Q: What does r2SCAN+U give for MnAuF3 (P4mm) (remark: the magnetic order is undecided)?
A: The magnetic moment is 0.81 μB/atom.

Q: What does r²SCAN give for cubic indium nitride?
A: The magnetic moment is 0.00 μB/atom.

Task: estimate the r²SCAN result for Hf₂Si₃ (Pmmn, No. 59).
Answer: magnetic moment 0.00 μB/atom

Task: estimate the r²SCAN result for TiTaB₄ (P6/mmm, No. 191).
Answer: magnetic moment 0.00 μB/atom

Task: estimate the r²SCAN result for LaBiOSeS (P4/nmm, No. 129).
Answer: magnetic moment 0.00 μB/atom

Task: estimate the r²SCAN result for CuGaMoO₅ (Pbcn, No. 60).
Answer: magnetic moment 0.00 μB/atom

Q: What does r2SCAN+U+rVV10 give for NiSc₂SbO₆ (P1, No. 1)?
A: The magnetic moment is 0.00 μB/atom.

Q: What does r2SCAN+rVV10 give for Sn₂NbTe₆ (P6₃/mmc, No. 194) (remark: the magnetic order is undecided)?
A: The magnetic moment is 0.10 μB/atom.

Q: What does r2SCAN+rVV10 give for Ti₃AlP₄ (P2/m, No. 10)?
A: The magnetic moment is 0.00 μB/atom.

Q: What does GGA-PBEsol give for Ir₂MoGa (I4/mmm, No. 139) (remark: the magnetic order is undecided)?
A: The magnetic moment is 0.16 μB/atom.

Q: What does rev-vdW-DF2 give for BiSbCl₈ (P2, No. 3)?
A: The magnetic moment is 0.00 μB/atom.

Q: What does LAK give for LiCaP (Imm2, No. 44)?
A: The magnetic moment is 0.00 μB/atom.